When Sm in place of Hf at the 180° domain wall on (010) in polar orthorhombic (Pca21) Hf0.5Zr0.5O2 (with the tetragonal pattern reversed and the polar layers in register, which is locally Pbca, cations ordered in planes that alternate along c, charge -1, defect at (0, 0, 0) of the non-polar parent's cell, one defect per 53 Å² of wall, wall moving with oxygen crossing the cation plane) is calculated with HSE06 on r2SCAN+rVV10 geometries (remark: not checked against measurements; uncorrected for its images' field, which can attract the wall), the barrier to the wall stepping through the defect in the more favourable direction is 0.934 eV, the energy barrier for the domain wall to step through the defect in the harder direction is 0.982 eV, the overall energy barrier for the domain wall to pass the defect, easier direction is 0.934 eV and the E<sub>a</sub> for domain-wall motion past the defect (overall, hard direction) is 0.983 eV.

When a missing O atom paired with F on the O site in monoclinic hafnium oxide (charge 0, spin 1/2, on the O site with 4 Hf at a mean 2.20 Å and the O site with 3 Hf at a mean 2.08 Å, about C1 symmetry, nucleus: Hf with 7 O at 2.04 to 2.27 Å, 3.57 Å from the atom with the most spin) is calculated with PBEsol on HSE06 geometries (remark: hardly checked against measurements for such a metal; the orbital term is left out, and may be large; the isotropic part lacks core polarization), the Hf-177 isotropic HFCC is 7.50 MHz and the dipolar ¹⁷⁷Hf hyperfine coupling constant T (A∥ = a<sub>iso</sub> + 2T) is -0.34 MHz.

When an In atom (bonded to 5 O; 3.85 Å from the defect) at an O vacancy (charge +2; the missing O was bonded to 3 In; nearest metals In at 2.5 Å, In at 2.5 Å, In at 2.5 Å, In at 3.3 Å and Zn at 3.4 Å) in amorphous 2:1:2 indium-gallium-zinc oxide is calculated with r2SCAN (remark: such values missed their lab check, which had only other elements; a learned potential made the glass; includes a lasting rearrangement of the glass), the C_Q (e²qQ/h) of ¹¹⁵In is -283 MHz and the electric field gradient asymmetry parameter is 0.79.

We ran transition-state theory on r2SCAN+rVV10 on the reaction SiMe2(NMe2)2 → C6H17N2Si* + H* (by C-H scission; SiMe2(NMe2)2 = bis(dimethylamino)dimethylsilane) on clean (0001) facet of Ru (1.01 nm² cell, gas at 10 Pa) (remark: this method missed its lab check on sticking probabilities; assumes that the H is carried off) and found that its log10 of the net rate per site in s⁻¹ at 150 °C, for this reaction in the absence of competing ones is 4.3, its log10 of the net rate per site in s⁻¹ at 250 °C, for this reaction in the absence of competing ones is 4.3, its log10 of the net rate per site in s⁻¹ at 350 °C, for this reaction in the absence of competing ones is 4.2 and its log10 of the net rate per site in s⁻¹ at 450 °C, for this reaction in the absence of competing ones is 4.2.

When the reaction MoCl5 → MoCl4* + Cl* at a full inhibitor layer of 1,2,4-triazole (bound by triazole → C2H2N3* + ½ H2; 5.6 per nm²) on clean (100) surface of TiN (1.78 nm² cell) is calculated with rev-vdW-DF2//r2SCAN+rVV10 (remark: not checked against measurements; its electronic state is in doubt), the TS energy relative to separated reactants is 0.67 eV, the energy barrier with respect to the adsorbed state is 1.90 eV, the change in transition-state energy due to the inhibitor (inhibited − uninhibited, most favorable site on each) is 5.50 eV and the reaction energy from the separated reactants to the adsorbed products is -0.91 eV.

When an In atom (bonded to 5 O; 3.93 Å from the defect) at interstitial H (charge -1; as H on metal; nearest metals Zn at 1.7 Å, In at 2.1 Å, Ga at 2.2 Å, In at 3.2 Å and In at 3.7 Å) in amorphous 4:1:1 indium-gallium-zinc oxide is calculated with LAK on r2SCAN geometries (remark: such values missed their lab check, which had only other elements; a learned potential made the glass; usually not the lowest form at this charge; includes a lasting rearrangement of the glass), the C_Q (e²qQ/h) of ¹¹⁵In is 224 MHz.

When a single Au adatom on α-cristobalite SiO2(101) with 4.9 F per nm² (unreacted with the surface) is calculated with r2SCAN+rVV10 (remark: this method missed its lab check), the binding energy relative to the free atom (positive = bound) is 0.35 eV.

When an O vacancy (charge +1; the missing O was bonded to 3 In; nearest metals In at 2.1 Å, In at 2.2 Å, In at 2.3 Å, Zn at 2.9 Å and Ga at 3.4 Å) in amorphous InGaZnO<sub>4</sub> quenched at 3 K/ps is calculated with HSE06 on r2SCAN geometries (remark: not checked against measurements; a learned potential made the glass; this form is never the stable one in HSE06), the square root of the second central moment of the full EPR spectrum due to In, Ga and H hyperfine interactions is 294.7 mT, the standard deviation of the full EPR spectrum due to In, Ga and H hyperfine splittings excluding the largest-contributing nucleus is 83.7 mT and the fractional spin participation ratio in a supercell of approximately 170 atoms is 0.057.

We ran r2SCAN on an O atom (bonded to 2 In and 1 Ga; to 3 In and 1 Ga without the defect; 1.73 Å from the defect) at interstitial H (charge +1; as a hydroxyl; nearest metals Zn at 2.5 Å, In at 2.6 Å, In at 2.7 Å, In at 3.1 Å and Ga at 3.2 Å) in amorphous 5:1:6 indium-gallium-zinc oxide (remark: such values missed their lab check; a learned potential made the glass) and found that its oxygen-17 quadrupolar coupling C_Q is 2.06 MHz and its electric field gradient asymmetry parameter is 0.81.

We ran r2SCAN with semicore states on an O atom (bonded to 1 In, 1 Ga and 2 Zn at 1.99 to 2.10 Å) in amorphous 5:1:3 indium-gallium-zinc oxide (defect-free, quenched sample 3) (remark: such values missed their lab check; a learned potential made the glass; the sign means little, as η is near 1) and found that its oxygen-17 quadrupolar coupling C_Q is 2.20 MHz.

We ran ωB97M-V//ωB97X-D3(BJ) on the gas-phase dissociation Mo(iPr)F5⁺ (in loosely held pieces) → Mo(iPr)F4 + F⁺ (remark: not checked against measurements; DFT may falsely share the charge between the ion's pieces) and found that its 0 K dissociation energy is 12.98 eV.

We ran PBEsol on HSE06 geometries on interstitial Si paired with a substitutional Sb dopant in silicon (charge 0, spin 1/2, about Cs symmetry, nucleus: Si with 4 Si at 2.30 to 2.36 Å, 3.69 Å from the atom with the most spin, mean of 2 alike) and found that its Voronoi spin population of the atom is 0.020 electrons.

When interstitial Se inside the layer of free-standing monolayer InSe is calculated with HSE06 (remark: not checked against measurements), the binding energy of the free neutral atom to the sheet (positive if bound) is 2.30 eV.

We ran r2SCAN+rVV10 on single Mg atom on freestanding pristine monolayer 1H-MoTe<sub>2</sub> (at the transition state for passing through) and found that its energy cost of deforming the sheet is 4.01 eV.

When C on the O site in rutile tin dioxide (charge -1, spin 1/2, about C2v symmetry, nucleus: O with 3 Sn at 1.99 to 2.12 Å, 2.72 Å from the atom with the most spin) is calculated with r2SCAN on HSE06 geometries (remark: in a test radical the isotropic part was over 25% off the all-electron value), the a<sub>iso</sub>(¹⁷O) is 7.88 MHz and the ¹⁷O dipolar hyperfine coupling T (A∥ = a<sub>iso</sub> + 2T) is -1.57 MHz.

We ran rev-vdW-DF2 on SiHF3 adsorbed on Ru/Si-terminated CsCl-type RuSi(110) (remark: a pose with a barely broken bond is lower; some starts fell apart, so it may be short-lived) and found that its r<sub>max</sub>(F–Si), adsorbate-internal bonds is 1.59 Å and its d(Si–H) in the adsorbate is 1.47 Å.

We ran r2SCAN+rVV10 on a slab of hexagonal wurtzite AlN(0001) in contact on both sides with the Zr-terminated surface of short-circuited ZrB<sub>2</sub>(0001) electrodes (8 cation planes thick, AlB2-type ZrB2 strained to fit the film, abrupt single-domain model, at the interface that the polarization points toward) (remark: not checked against measurements) and found that its vertical distance between the outermost film cations and the electrode's surface plane is 2.47 Å, its interface-plane rumpling on the electrode side is 0.00 Å, its net Bader charge on the half of the electrode adjacent to the interface is 4.11 e/nm², its mean QTAIM charge of the outermost N atoms in the film is -2.42 e and its max. height of film N above the film's terminating cation layer is -0.64 Å.

When butyltrihydroxysilane adsorbed on amorphous Si3N4 with 4.3 NH2 and 4.3 NH per nm² (1.16 nm² cell) is calculated with transition-state theory on rev-vdW-DF2//r2SCAN+rVV10 (remark: not checked against measurements; one patch of a glass that a learned potential made; the slab has a lower form), the Arrhenius E<sub>a</sub> for molecular desorption at 250 °C is 1.22 eV, the lg(k<sub>des</sub>/s⁻¹), molecular desorption, T = 150 °C is 5.7, the lg(k<sub>des</sub>/s⁻¹), molecular desorption, T = 250 °C is 8.4, the lg(k<sub>des</sub>/s⁻¹), molecular desorption, T = 350 °C is 10.3 and the lg(k<sub>des</sub>/s⁻¹), molecular desorption, T = 450 °C is 11.7.

We ran r2SCAN on substitutional F on the O site in amorphous In-Ga-O (In:Ga = 3:1) (charge +1, as a fluoride ion, with F bonded to In at 2.26 Å, In at 2.30 Å, In at 2.30 Å, In at 2.43 Å) (remark: a learned potential made the glass) and found that its highest harmonic vibrational frequency of the defect atoms (host fixed) is 346 cm⁻¹ and its Bader effective charge of that F is -0.81 e.

When individual Rh atom on a free-standing 1H-MoSe<sub>2</sub> membrane with a single-atom Mo vacancy is calculated with rev-vdW-DF2 on r2SCAN+rVV10 geometries (remark: not checked against measurements; a trap on the path costs more to leave; leaving the opening costs more), the through-plane migration barrier across the sheet from the landing site is 0.27 eV.

We ran r2SCAN on nickel monosilicide [Pnma, orthorhombic] (MnP-type structure, axes b < a < c, in compression along [001], other stresses relaxed) and found that its dilatation ΔV/V<sub>0</sub> at an applied compressive strain of 0.8% is -0.3 %, its dilatation ΔV/V<sub>0</sub> at an applied compressive strain of 2% is -0.8 %, its dilatation ΔV/V<sub>0</sub> at an applied compressive strain of 4% is -1.6 %, its dilatation ΔV/V<sub>0</sub> at an applied compressive strain of 6% is -2.4 %, its dilatation ΔV/V<sub>0</sub> at an applied compressive strain of 8% is -2.9 % and its dilatation ΔV/V<sub>0</sub> at an applied compressive strain of 9% is -3.2 %.

We ran r2SCAN on an In atom (bonded to 5 O; to 6 O without the defect; 3.96 Å from the defect) at interstitial H (charge -1; as a hydroxyl; nearest metals Zn at 2.5 Å, Zn at 2.6 Å, In at 2.6 Å, In at 2.6 Å and In at 2.8 Å) in In-Zn-O in the amorphous phase (In:Zn at. ratio 2:1) (remark: such values missed their lab check, which had only other elements; a learned potential made the glass; it may ionize in a larger cell; metals trap two of the electrons, and in HSE06 such forms are almost never as stable as charge +1; includes a lasting rearrangement of the glass) and found that its C_Q (e²qQ/h) of ¹¹⁵In is 63 MHz and its electric field gradient asymmetry parameter is 0.52.

We ran r2SCAN on O-deficient orthorhombic Pca2_1 ZrO<sub>2</sub> with uncompensated vacancies on 3.12% of the O sites (stress-free, Zr32O62 cell, uniform polarization reversal through the tetragonal structure) (remark: the same calculation in r2SCAN+rVV10 missed its lab check; real films switch at far lower fields) and found that its intrinsic switching field from the maximum slope of the energy path, forward is 10.8 MV/cm and its backward intrinsic coercive field (maximum-slope estimate from the switching path) is 10.8 MV/cm.

We ran rev-vdW-DF2 on the surface reaction cyclo[CH(SiI<sub>3</sub>)CHCHCHCH](ads) → Cp(ads) + SiI<sub>3</sub>(ads) on Si-terminated C49-TiSi<sub>2</sub>(021) (a < c < b setting) (remark: this method missed its lab check) and found that its E<sub>a</sub> from the adsorbed reactant is 0.95 eV and its energy of the activated complex relative to the reactant in the gas phase is -0.41 eV.